## ErYCBr2 in P3m1, trigonal
r²SCAN+rVV10 results
d_NN(Er–C): 2.51 Å
d_NN(Y–C): 2.53 Å
d_NN(Er–Br): 2.86 Å
d_NN(Y–Br): 2.89 Å